Computed values

Compound; Space group; System; Method; Remark; Ordinary RH at 295 K (low-field limit, directional average, negative if electron-like) [×10⁻¹⁰ m³/C]
Bi5Cu4S10; C2/m, No. 12; r2SCAN structure, axes b < c < a; r²SCAN + Boltzmann transport with a constant mean free path; "this method missed its lab check; a component's sign depends on the scattering that is assumed; so anisotropic that a polycrystal's value can lie far from the mean"; 15.3